Calculated properties

## Li3YGa2O6 (space group P-31m)
r²SCAN+rVV10 results
density: 4.41 g/cm³
cohesive energy: 5.00 eV/atom

## Ag3Pt3O8 (space group P41212)
r²SCAN results
volume: 13.2 Å³/atom

## Ni₃ZnGa₂ (space group No. 191)
r²SCAN results
volume: 13.9 Å³/atom

## (0001)-oriented Ba₃(BO₃)P surface (space group No. 194)
r²SCAN results
remark: may be polar
surface energy: 0.67 J/m2